Simulation summary

| crystal | system | functional | remark | shortest Al-Al bond distance [Å] | Al-Al bond length (max) [Å] | Al–O(ads) bond length [Å] |
|---|---|---|---|---|---|---|
| uncovered (111) face of aluminum | surface Al atom (bonded to 9 Al, and to O of the adsorbate; level with the adsorbate-free surface's top heavy atom; one of 2 alike) beside reacted Mo(CO)6 (split into C6MoO5 (on Al) and O (on Al)), surface coverage 0.91 nm⁻² | r2SCAN+rVV10 | other products may be lower | 2.72 | 2.91 | 1.81 |